First-principles data

## zinc tungsten nitride (ZnWN2) in P63/mmc
DFT-LDA results
remark: doubtful: the gap is so narrow that the bands may be inverted
conduction-band effective mass: 0.44 m_0

## potassium magnesium copper sulfide (KMgCuS2) in P2/c
GGA-PBEsol results
conduction-band effective mass: 0.77 m_0

## TlCdInI5Br in P1
GGA-PBEsol results
conduction-band effective mass: 0.70 m_0

## CaPbSSe in R3m
GGA-PBEsol results
conduction-band effective mass: 0.22 m_0

## hafnium tantalum iridium oxide (Hf2TaIrO8) in Cmm2
r²SCAN results
conduction-band effective mass: 0.65 m_0

## Ba3GeS2O3 in R3m
mBEEF results
remark: doubtful
conduction-band effective mass: 0.77 m_0

## ordered Cd0.25Hg0.5Zn0.25Te in P3m1
HSE results
conduction-band effective mass: 0.05 m_0

## KLiSeO4 in F-43m
GGA-PBEsol results
conduction-band effective mass: 0.68 m_0